rhombohedral BiInS2 (space group R3m) by DFT-r2SCAN => heat of formation -0.4 eV/atom
monoclinic AgSn2Bi3 (space group Cc) by DFT-PBEsol => heat of formation 0.2 eV/atom
tetragonal Zn4SnS5 (space group I4/mmm) by DFT-HSE06 => heat of formation -0.5 eV/atom
cubic MoCu2 (space group Fd-3m) by PET-OMat-S (machine-learned potential) => heat of formation 0.2 eV/atom
tetragonal Ge2C (space group I-4m2) by LAK (remark: doubtful: it includes the strain energy of another functional's geometry) => heat of formation 0.6 eV/atom
IrCu (space group Pm-3m) by RPA@PBEsol (remark: doubtful: it includes the strain energy of another functional's geometry) => heat of formation 0.3 eV/atom
orthorhombic Nb5Ru (space group Cmmm) by r²SCAN+SOC => heat of formation -0.2 eV/atom
trigonal In2Ga2S3Se (space group P3m1) by PBEsol+D3(BJ) => heat of formation -0.6 eV/atom
monoclinic Li2TeS3 (space group Cc) by DFT-PBEsol => heat of formation -0.7 eV/atom
tetragonal Ta4WCr (space group P4/mmm) by DFT-HSE06 => heat of formation 0.1 eV/atom
CsRb5Cl2Br4 (space group C2/m) by vdW-DF2 => heat of formation -2.1 eV/atom
rhombohedral CdTiBr6 (space group R-3) by DFT-r2SCAN => heat of formation -1.3 eV/atom
trigonal Ga3BN3P (space group P3m1) by DFT-r2SCAN => heat of formation -0.6 eV/atom
monoclinic TaVPd10 (space group C2/m) by DFT-PBEsol => heat of formation -0.3 eV/atom
orthorhombic TaMoZnPt (space group Pmmm) by DFT-HSE06 (remark: doubtful: it includes the strain energy of another functional's geometry) => heat of formation -0.3 eV/atom
hexagonal Rh3Al5 (space group P-6m2) by rSCAN => heat of formation -0.6 eV/atom